a rearranged form of bare C54-TiSi2(001), after adsorbing 3.8 H per nm², 1.57 nm² cell | r2SCAN+rVV10 | avg. Bader partial charge prior to modification, surface Ti binding 1 added H 1.24 e | final-state mean Bader charge of surface titanium bonded to 1 added H 1.26 e | mean bond distance ⟨r⟩ before surface treatment for the surviving backbonds to Si and Ti of a surface Ti atom to which the treatment attaches 1 H 2.618 Å | bond distance averaged over the intact back bonds from surface Ti carrying 1 added H to its Si and Ti neighbors, after modification 2.629 Å
Si(111), with one H on each top Si atom, after adsorbing 1.7 HCl per nm², 1.15 nm² cell | r2SCAN+rVV10 (remark: a rebuilt layer, which a real surface needn't reach) | avg. Bader partial charge prior to modification, surface Si binding 1 added Cl 0.67 e | final-state mean Bader charge of surface silicon bonded to 1 added Cl 0.56 e | dbb(Si–Si), mean over intact back bonds, before modification, surface Si bonded to 1 added Cl 2.346 Å | mean Si–Si back-bond length after modification, intact back bonds of surface Si bonded to 1 added Cl 2.340 Å
hydroxylated monoclinic HfO2(-111) (2.3 terminal + 2.3 bridging OH nm⁻²) after adsorbing 3.1 HCl nm⁻², surface unit cell of 1.31 nm² | r2SCAN+rVV10 (remark: a rebuilt layer, which a real surface needn't reach) | avg. Bader partial charge prior to modification, surface Hf binding 1 added Cl 2.71 e | final-state mean Bader charge of surface hafnium bonded to 1 added Cl 2.71 e | mean Hf–O back-bond length before modification, for back bonds that stay intact, surface Hf bonded to 1 of the added Cl 2.115 Å | mean Hf–O back-bond length after modification, intact back bonds of surface Hf bonded to 1 added Cl 2.127 Å
reconstructed fluorinated monoclinic ZrO2(-111) surface bearing F, after adsorption of 3.0 HF/nm², surface unit cell of 1.33 nm² | r2SCAN+rVV10 (remark: a rebuilt layer, which a real surface needn't reach) | avg. Bader partial charge prior to modification, surface F binding 1 added H -0.74 e | final-state mean Bader charge of surface fluorine bonded to 1 added H -0.75 e | mean F–Zr back-bond length before modification, for back bonds that stay intact, surface F bonded to 1 of the added H 2.242 Å | mean F–Zr back-bond length after modification, intact back bonds of surface F bonded to 1 added H 2.162 Å
initially bare InP(110), after adsorbing 8.2 HBr per nm², 1.47 nm² cell | r2SCAN+rVV10 (remark: a rebuilt layer, which a real surface needn't reach) | mean Bader charge of lifted surface P bonded to 3 H from the added atoms, before modification -0.82 e | mean Bader charge after the modification, lifted surface P bonded to 3 H of the added atoms 1.64 e
initially bare Al(100), after adsorbing 3.1 F per nm², 1.27 nm² cell | r2SCAN+rVV10 (remark: a rebuilt layer, which a real surface needn't reach) | mean Bader charge of lifted surface Al bonded to 4 F from the added atoms, before modification 0.00 e | mean Bader charge after the modification, lifted surface Al bonded to 4 F of the added atoms 2.62 e
hydroxylated MgO(111) surface (13.1 bridging OH per nm²) after adsorption of 8.7 HF per nm², surface unit cell of 0.92 nm² | r2SCAN+rVV10 (remark: a rebuilt layer, which a real surface needn't reach) | avg. Bader partial charge prior to modification, surface Mg binding 2 added F 1.75 e | final-state mean Bader charge of surface magnesium bonded to 2 added F 1.76 e | mean Mg–O back-bond length before modification, for back bonds that stay intact, surface Mg bonded to 2 of the added F 2.081 Å | mean Mg–O back-bond length after modification, intact back bonds of surface Mg bonded to 2 added F 2.073 Å
α-quartz SiO2(0001) with 9.7 geminal silanols per nm², after replacing 9.7 OH per nm² by Cl, 1.44 nm² cell | r2SCAN+rVV10 (remark: a rebuilt layer, which a real surface needn't reach) | avg. Bader partial charge prior to modification, surface Si binding 2 added Cl 3.35 e | final-state mean Bader charge of surface silicon bonded to 2 added Cl 3.22 e | mean Si–O back-bond length before modification, for back bonds that stay intact, surface Si bonded to 2 of the added Cl 1.619 Å | mean Si–O back-bond length after modification, intact back bonds of surface Si bonded to 2 added Cl 1.612 Å
previously adsorbate-free (111) face of bixbyite-structure In2O3 carrying 13.5 hydrogen adatoms per square nanometer, surface unit cell of 1.78 nm² | r2SCAN+rVV10 (remark: a rebuilt layer, which a real surface needn't reach; electrons probably enter the slab's conduction band, so it's sensitive to the cell and method) | mean Bader charge of lifted surface In bonded to 3 H from the added atoms, before modification 1.90 e | mean Bader charge after the modification, lifted surface In bonded to 3 H of the added atoms 0.99 e